Computed values

C4H10ClN (Pnma) by r2SCAN+rVV10 -> calculated Eg (direct) 5.76 eV
MnRbCl2F (P4/mmm) by HSE06 -> calculated Eg (direct) 5.69 eV
C3H4BN2Cl3 (P-1) by HSE06 -> calculated Eg (direct) 5.80 eV, calculated band gap in the presence of spin-orbit coupling 5.69 eV
PbHSe (P2_1/c) by HSE06 -> calculated Eg (direct) 1.82 eV, calculated band gap in the presence of spin-orbit coupling 1.35 eV, calculated minimum direct band gap with spin-orbit coupling 1.35 eV